DFT results

With DFT (r2SCAN), we obtain for GeSiZr₂ (P2₁/c, No. 14) ((2,2) superlattice) an average distance d_avg from Si to the 9 nearest atoms of 2.737 angstrom and an average distance d_avg from Ge to the 9 nearest atoms of 2.772 angstrom.